DFT results

Crystal  System  Functional  Interatomic distance of the newly created B-Ge bond in the reaction product [angstrom]  Interatomic distance of the newly created C-Ge bond in the reaction product [angstrom]
clean Ge(111)-2×2 adatom surface  reaction B(CH3)3(g) → B(CH3)2* + CH3* (dissociative adsorption; B(CH3)2 goes to the Ge rest atom and CH3 to the Ge adatom) at an adatom and the nearest rest atom (bare Ge and bare Ge), 1.66 nm² cell  r2SCAN+rVV10  2.08  1.97